Simulation summary

zinc-blende magnesium telluride, H_i center; r2SCAN+rVV10, against HSE06's band edges; ionization energy of the deepest defect level, measured from the nearer band edge: 1.43 eV; donor ionization energy: 1.90 eV; acceptor level position above Ev: 1.43 eV; defect formation energy of interstitial hydrogen in the +1 charge state for EF at the top of the valence band: 0.70 eV
Ga7Te10 in R32, Cu_Ga center; r2SCAN+rVV10, against HSE06's band edges; ionization energy of the deepest defect level, measured from the nearer band edge: 0.66 eV
MgCdZn2Se4 in I-42m, Ga_i center; r2SCAN+rVV10, against HSE06's band edges; ionization energy of the deepest defect level, measured from the nearer band edge: 0.80 eV